Calculated properties

CH3C(C)CCH3 on the (0001) surface of ruthenium was studied in rev-vdW-DF2, where its shortest interfacial C–Ru bond, adsorbate C to surface Ru equals 1.98 Å and its length of the longest C-C bond within the adsorbed species equals 1.51 Å.